PBEsol+U predicts that monoclinic Al2 Ga1 Lu1 O6 in Cm has a theoretical E<sub>gap</sub> of 3.14 eV. revTPSS gives orthorhombic C2 W1 Zr1 in Pmm2 an electronic density of states near the Fermi level (within about 0.2 eV) of 0.777 states/eV per atom and a ⟨v<sub>F</sub>⟩ of 2.917 10⁵ m/s. LDA gives orthorhombic Co3 Cu3 La2 in Pmmm ((001)-plane biaxial strain: -2.4%) (remark: doubtful) a longest Co bond length in the first coordination shell of 3.018 Å and a strain perpendicular to the (001) plane of 3.277 %. SCAN predicts that monoclinic Hf1 O8 Ti3 in C2/m has a theoretical E<sub>g</sub>^dir of 2.371 eV. GW (G0W0@PBEsol) gives GaAlN2 in P3m1 a theoretical E<sub>g</sub>^dir of 4.078 eV. PBEsol predicts that RuPtNi2Ge4 in Pm (remark: doubtful: it includes the strain energy of another functional's geometry) has a formation enthalpy of -0.32 eV atom⁻¹. PBE0@PBE predicts that monoclinic Ge1 Rb2 Se3 in C2/m ((001)-plane biaxial strain: -1.5%) has a theoretical E<sub>g</sub>^dir of 3.125 eV. RPBE gives FeTi2S2Se2 in C2/m an electronic density of states near the Fermi level (within about 0.2 eV) of 0.558 states/eV per atom. PBEsol gives trigonal Au1 Cu1 Sn2 in P-3m1 ((10-10)-plane biaxial strain: -1.6%) a volume per atom of 20.4 A^3/atom. MACE-MPA-0 (machine-learned potential) gives tetragonal O9 Pb3 Sn2 Zr1 in P4/mmm (remark: without LO-TO splitting) a maximum zone-center phonon frequency (no LO-TO splitting) of 703 cm^-1. SevenNet-0 (machine-learned potential) predicts that orthorhombic F4 Ge3 P4 Zn3 in Imm2 (remark: doubtful: it relaxed to a cell whose proportions differ from the given one's by over 8%) has a formation enthalpy of -0.82 eV atom⁻¹. PBEsol gives cubic N1 Ti1 in Fm-3m (in the HfN lattice) an electronic density of states near the Fermi level (within about 0.2 eV) of 0.542 states/eV per atom, a ⟨v<sub>F</sub>⟩ of 5.829 10⁵ m/s, a G<sub>Hill</sub> of 101.7 GPa, an isotropic Young's modulus in the Voigt–Reuss–Hill (VRH) scheme of 232.2 GPa, a C<sub>11</sub> of 199.3 GPa and a C<sub>12</sub> of 62.54 GPa. In experiments on unstrained N1 Ti1 (cubic, Fm-3m), the shear modulus is 192 GPa. In experiments on unstrained N1 Ti1 (rock-salt, Fm-3m), the Young's modulus is 466 GPa. PBE+D3(BJ) gives trigonal S3 Se1 Sn2 in P3m1 (shear strain of +0.75% between the [11-20] and [1-100] directions) a strain-induced change in total energy of 0.176 meV/atom and a shear stress σ<sub>s</sub> of 0.328 GPa. HSE06 predicts that cubic Ba1 O6 Sr1 Ti1 Zr1 in F-43m has a theoretical E<sub>g</sub>^dir of 3.888 eV. PBEsol gives In4SbAs3 in P-43m (+1.12% shear strain between [110] and [001]) a strain-induced change in total energy of 0.263 meV/atom and a shear stress σ<sub>s</sub> of 0.298 GPa. r2SCAN+SOC predicts that hexagonal Hg1 S2 Zn1 in P6<sub>3</sub>mc has a formation enthalpy of -0.59 eV atom⁻¹.